Q: What does hybrid DFT (HSE06) give for Fe₂Au₄Pd₃ (space group C2/m)?
A: The density of states within about 0.4 eV of the Fermi energy is 0.300 states/eV per atom, the spin polarization P close to the Fermi level is -15.83 % and the largest local magnetic moment (spin contribution) is 3.654 μ_B.

Task: estimate the HSE12s result for a neutral vacancy on the N sublattice in Hf₄BN₃ (space group Pm-3m) (cell size N_atoms = 32).
Answer: density of states within about 0.4 eV of the Fermi energy 0.228 states/eV per atom

Q: What does DFT (r2SCAN) give for Au₃Al₂ (space group R-3m)?
A: The density of states within about 0.4 eV of the Fermi energy is 0.304 states/eV per atom.

Task: estimate the OFR2 result for Rh2Sn3Pb (space group Fmm2).
Answer: density of states within about 0.4 eV of the Fermi energy 0.448 states/eV per atom